Computed values

r2SCAN+rVV10 predicts that NbWTe4 (Cm) has a layer thickness between outermost nuclei of 4.26 Å, a layer spacing in the crystal of 6.78 Å and a shortest contact between layers of 3.74 Å.
r2SCAN+rVV10 gives Ba2Ir2GeSi (P4mm) a layer thickness between outermost nuclei of 5.61 Å, a layer strain when freed of 0.0 %, a layer spacing in the crystal of 9.73 Å and a shortest contact between layers of 4.97 Å.